Formula & Space group & Theory & Formation energy [eV/atom] \\
\hline
Y3SeS2 & P-3m1 & r2SCAN meta-GGA & -2.18 \\
MgS2O6·6H2O & P-1 & r²SCAN+rVV10 & -1.32 \\
Hf2AuAl & P4/mmm & r2SCAN meta-GGA & -0.44 \\
La2GeTe & Pmmn & r²SCAN+rVV10 & -1.48 \\
SnTa6Ti & Amm2 & r2SCAN meta-GGA & -0.05 \\
ZnSr2O2BrCl & I4mm & r2SCAN meta-GGA & -2.47 \\
PON3F2 & P-1 & r²SCAN+rVV10 & -1.16 \\
Na4Li5B3O9 & C2/c & r2SCAN meta-GGA & -2.31 \\
HgCsBr3 & C2/c & r²SCAN+rVV10 & -1.19 \\
CrGaMn2O6 & P1 & r²SCAN+U & -2.10 \\
C2N3S3 & P21/c & r²SCAN+rVV10 & 0.42 \\
Au2K3RbAs2 & Pm & r²SCAN+rVV10 & -0.59 \\
AlZnPt2Ca & I-4m2 & r2SCAN meta-GGA & -0.93 \\
N5H16RhO3Cl6 & R32 & r²SCAN+rVV10 & -0.70 \\
InPd6Sc5 & Immm & r2SCAN meta-GGA & -0.89 \\
Zn3Sr4Sb8 & I-42m & r²SCAN+rVV10 & -0.67 \\